DFT results

With DFT-HSE06, we obtain for F on O's site next to La on Hf's site in monoclinic HfO2 (P21/c) (charge +1, spin 1/2, on the O site with 3 Hf at a mean 2.08 Å, about C1 symmetry, nucleus: La with 6 O at 2.28 to 2.43 Å and 1 F at 2.32 Å, part of the defect, 2.35 Å from the atom with the most spin) a Voronoi atomic spin population ρ of 0.024 electrons, a s-projected spin magnetization within the atom's PAW sphere of 0.003 electrons, a PAW-sphere p spin population of the atom of 0.016 electrons, a d-orbital spin population in the atom's PAW sphere of 0.004 electrons and a f-projected spin magnetization within the atom's PAW sphere of 0.003 electrons.